Calculated properties

At the HSE level, a Si dangling bond (backed by three C) with added S near the interface of nitrided SiO2 on the polar faces of 4H-SiC (0.7 Å into the 4H-SiC from interface 1, the Si face, (0001), of 4H-SiC against nitrided SiO2) (remark: one site in one model; the site was built around H, so may be tight; a lower structure may be missing; the passivant also bonds to other atoms; not checked against measurements) shows a binding energy of S relative to a free S atom (positive if bound), charge state +1 before and after binding of 2.32 eV and a binding energy relative to an isolated S atom (positive if bound) with the Fermi level at the 4H-SiC valence band maximum of 2.32 eV. At the DD-RSH-CAM level, a substitutional Sr impurity at the Al site in CuAu-ordered AlGaAs2 (ordered alloy) (remark: a lower state may be missing; a charge may not be stable; a further charge may be stable; this method missed its lab check) shows a highest stable charge state of 1 e. According to r²SCAN, the Sn–vacancy pair moving on the Zr sublattice in rock-salt ZrN (Fm-3m, No. 225) (path: the lowest for long-range travel) (remark: not checked against measurements) has a diffusion energy barrier of 3.82 eV. At the r2SCAN ΔSCF on r2SCAN+rVV10 geometries level, a surface Hf atom (bonded to 4 O and 2 F, and to Br of the adsorbate; 1.1 Å below the adsorbate-free surface's top heavy atom) beside intact adsorbed HBr on fluorinated (001)-oriented m-HfO2 slab with 7.6 bridge-bonded F atoms per nm² (θ = 0.95 nm⁻²) (remark: its lab check passed, but had no case like this; one of several forms of this termination; the surface is metastable, as it has a lower form; at best metastable, as a reacted form is lower; less sure for a transition metal in a compound) shows a Hf 4f7/2 relative binding energy (substrate line set to zero) of 0.20 eV, a Hf 4f7/2 initial-state shift vs. the substrate line of -0.06 eV and a core-hole screening contribution to the Hf 4f7/2 BE shift relative to the substrate signal of 0.26 eV. According to harmonic transition-state theory on optB88-vdW//rev-vdW-DF2, the reaction RhF6* + B* → RhF5* + BF* on Rh(111) precovered with 23.8 B per nm² (1.01 nm² cell) (remark: the same calculation in rev-vdW-DF2 missed its lab check on clean surfaces' barriers; the surface itself rearranges; the layer rearranges into a lower form than its reference; an adsorbed state may be short-lived; the layer has a lower arrangement that the search missed; the barrier may be too high, as the path starts above the reactants' lowest state; only an estimate, as no saddle converged; may be too fast, as any rise to the separated fragments isn't counted; further bonds break past the saddle) has a log10 of the forward rate constant in site⁻¹ s⁻¹ at 200 °C and unit coverages of -6.7, a log10 of the forward rate constant in site⁻¹ s⁻¹ at 300 °C and unit coverages of -3.2 and a log10 of the forward rate constant in site⁻¹ s⁻¹ at 400 °C and unit coverages of -0.7. At the PBE0-D3(BJ)//ωB97X-D3(BJ) level, the gas-phase dissociation MoO2(NH2)(iPr-amd) → MoO2(NH2) + iPr-amd (iPr-amd: N,N'-diisopropylacetamidinato) (remark: not checked against measurements) shows an energy required to break the bond at T = 0 K of 3.78 eV. At the PBE0-D3(BJ)//ωB97X-D3(BJ) level, an intermediate of the gas-phase protolysis Pt(acac)2 + (CH3)3CNH2 → Pt((CH3)3CNH)(acac) + Hacac (singlet, whose only reacting bonds are the old H-N and the new Pt-N, off the path; Hacac: acetylacetone (enol), acac: acetylacetonate) (remark: not checked against measurements) shows an enthalpy relative to the separated reactants at 298 K of -76.3 kJ mol⁻¹. According to HSE, a Fe interstitial in sphalerite (ZnS) (remark: a lower state may be missing; this method missed its lab check on levels) has a 0–0 transition energy for electron capture starting from charge state +2 of 1.90 eV, a structural relaxation energy after a defect of charge +2 captures an electron of 0.38 eV, an average vibrational quantum for electron capture by a centre of charge +2 of 34 meV, a Huang–Rhys factor S (lower bound, electron capture, q = +2) of 11.2, a classical electron capture barrier for charge state +2 of 1.52 eV and a luminescence band maximum for radiative capture of an electron by the defect with charge +2 of 1.52 eV. At the RPBE ΔSCF on r2SCAN+rVV10 geometries level, a surface Ni atom (bonded to 4 Si, and to S of the adsorbate; 0.2 Å above the adsorbate-free surface's top heavy atom) beside reacted SF4 (split into F2S (on Ni) and 2 × F (on Si)) on clean (010)-oriented NiSi surface (Pnma convention, b shorter than a and c) (θ = 0.89 nm⁻²) (remark: its lab check passed, but had no case like this; the thin slab distorts; the surface is metastable, as it has a lower form; its calibration, in a metal, may not carry over; other products may be lower) shows a Ni 2p3/2 core-level binding energy (CLBE, Fermi-level reference, aligned to one measured peak) of 853.49 eV. According to BEEF-vdW + harmonic transition-state theory on rescaled rev-vdW-DF2 geometries and vibrations, sulfur out-diffusion at the Si-terminated MnP-type RhSi(011) surface (b < a < c, S coverage 1.3 nm⁻², from the lowest-energy site at 2.15–4.3 Å depth to that at ≤ 2.15 Å) (remark: not checked against measurements; a whole plane shifted sideways, so it may depend on the slab's size; a lower route may have been missed; rough, as the saddle is mainly a motion of other atoms; the saddle leads to a state with a displaced host atom) has a log10 k (k in s⁻¹) at 200 °C of -4.4, a log10 k (k in s⁻¹) at 300 °C of -1.3 and a log10 k (k in s⁻¹) at 400 °C of 0.8. At the PBE0-D3(BJ) on r2SCAN+rVV10 geometries level, the reaction Si-Si + NH3 → Si-NH2 + H-Si of one molecule with one Si-Si bond in silicon-rich hydrogenated amorphous silicon nitride (SiN:H) with 13% H (modelled as Si52N56H16) (at one 2.37 Å bond picked as typical, with the attacked Si bonded to 2 N and 2 Si, and the leaving Si to 1 H, 2 N and 1 Si at angles of 100°, 114° and 119° to the bond) (remark: the glass is a bond-switching model) shows a computed supercell bandgap at the Γ point prior to insertion of the molecule of 4.08 eV, a computed reactant-state energy gap of the cell at the Gamma point (molecule alongside) of 4.08 eV and a computed Γ-point electronic gap of the cell in the reaction's final state of 4.42 eV. According to rev-vdW-DF2//r2SCAN+rVV10, the etch step (*Ge)SiHF2 → *GeH + SiF2(g) (SiF2 leaving) on H-Ge(111) surface with each top Ge atom singly terminated (cell area 1.25 nm²) (remark: r2SCAN+rVV10 missed its lab check on barriers) has an energy barrier of 2.21 eV.